{"formula": "Cd3MgS2Te2 (010)", "sg": "Cm, No. 8", "case": "10.9 Å thick film", "xc": "HSE06", "computed smallest direct gap [eV]": 2.534}
{"formula": "BiZnTi6", "sg": "Pm-3, No. 200", "case": "neutral antisite Bi on the Zn sublattice (BiZn), simulation box of 32 atoms", "xc": "HSE06", "density of states within about 0.4 eV of the Fermi level [states/eV per atom]": 1.041}